Computed values

Q: What does DFT-HSE06 give for a neutral Si interstitial in GeSi13 in R3 (28-atom cell)?
A: The calculated gap between filled and empty levels is 0.043 eV.